ReSSe in R3m by r2SCAN -> near-Fermi-level density of states (DOS, window half-width ≈ 0.2 eV) 0.668 states/eV per atom, average v_F 3.641 10⁵ m/s
Ti in Fm-3m by LDA -> near-Fermi-level density of states (DOS, window half-width ≈ 0.2 eV) 1.765 states/eV per atom, average v_F 3.381 10⁵ m/s
ZrWC in P3m1 by PBE -> near-Fermi-level density of states (DOS, window half-width ≈ 0.2 eV) 0.525 states/eV per atom, average v_F 2.087 10⁵ m/s
ZnNiPCl in I-4m2, under an applied pressure of 6 GPa by r2SCAN -> near-Fermi-level density of states (DOS, window half-width ≈ 0.2 eV) 0.507 states/eV per atom
MoReS2Se2 in R3m by PBE+D3(BJ) -> near-Fermi-level density of states (DOS, window half-width ≈ 0.2 eV) 0.526 states/eV per atom
BaMgSi in P4/nmm by PBEsol -> near-Fermi-level density of states (DOS, window half-width ≈ 0.2 eV) 0.125 states/eV per atom, Hill-averaged shear modulus G_H 25.14 GPa, Young's modulus (Voigt–Reuss–Hill average) 61.61 GPa, C11 80.49 GPa, C12 10.84 GPa, C13 23.71 GPa
HfTi2N3 in P-3m1, biaxial ε_∥ = -1.6%, (11-20) plane by PBEsol (remark: doubtful: the k-mesh, or the interpolation on it, may be too coarse) -> near-Fermi-level density of states (DOS, window half-width ≈ 0.2 eV) 0.343 states/eV per atom
Ni2AgCu3 in Pm, biaxial ε_∥ = +2.4%, (001) plane by PBEsol -> near-Fermi-level density of states (DOS, window half-width ≈ 0.2 eV) 0.651 states/eV per atom, E_strain 12.08 meV atom⁻¹, avg. in-plane stress (+ = tension) 6.649 GPa
ZrTi2N3 in P-3m1, biaxial ε_∥ = +3%, (10-10) plane by TPSS -> near-Fermi-level density of states (DOS, window half-width ≈ 0.2 eV) 0.393 states/eV per atom
CSi5 in P3m1 by revTPSS -> near-Fermi-level density of states (DOS, window half-width ≈ 0.2 eV) 0.125 states/eV per atom
K2MoCl6 in Fm-3m by WC -> near-Fermi-level density of states (DOS, window half-width ≈ 0.2 eV) 0.571 states/eV per atom, degree of spin polarisation around E_F 100 %, maximum local spin moment 1.561 μ_B
CoPtNi2Si4 in Pm, +1.6% uniaxial strain along [100], other dimensions held by optB88-vdW -> near-Fermi-level density of states (DOS, window half-width ≈ 0.2 eV) 0.287 states/eV per atom